formation of TiCl3* and H2* from TiHCl3* and H* on Al-terminated γ-TiAl(110) was studied in rev-vdW-DF2 (remark: this method puts whole depositions too far uphill), where its ΔE_r (each adsorbed species calculated separately) equals 1.08 eV.